DFT results

Compound; Space group; Method; Largest spin moment on one atom [μB]
SbNi3O6; R3, No. 146; r²SCAN; 1.640
CuFeV4O12; P-1, No. 2; r²SCAN; 3.718